First-principles data

(NO2)W2F13 (space group P-1), (100) surface
functional: r2SCAN+rVV10
remark: may be polar
surface energy: 0.27 J m-2

Ta$_8$MoGa$_2$Sn(130) slab (space group Cccm, orthorhombic)
functional: PBEsol
surface energy: 2.42 J m-2

Sn$_4$GeSbI(101) slab (space group I$\bar{4}$m2, tetragonal)
functional: r2SCAN
surface energy: 0.28 J m-2

Be$_3$AlTi$_4$N$_7$(01$\bar{1}$3) slab (space group P3m1, trigonal)
functional: PBEsol
surface energy: 1.68 J m-2